Computed values

PBEsol run on Sr2Pb4Te5S [C2/m] finished: mean atomic volume = 33.0 Å³ per atom
HSE06 run on ordered Cs0.2Rb0.8Cl [Immm] finished: mean atomic volume = 38.3 Å³ per atom
r²SCAN run on ordered ZrSi1.75Ge0.25 [Cm] finished: mean atomic volume = 16.9 Å³ per atom
PBEsol run on B2NP [Pmn21] finished: mean atomic volume = 8.6 Å³ per atom
PBEsol run on AuBO2 [Cc] (remark: doubtful: two programs disagree under PBEsol) finished: mean atomic volume = 14.1 Å³ per atom
PBEsol run on Ti2WNi [Fm-3m] finished: mean atomic volume = 14.2 Å³ per atom
PET-MAD-S 1.6 (machine-learned potential) run on Cu2In2Sn [P-3m1] finished: mean atomic volume = 19.9 Å³ per atom
HSE06 run on BaCoIn3 [Pm-3m] finished: mean atomic volume = 25.3 Å³ per atom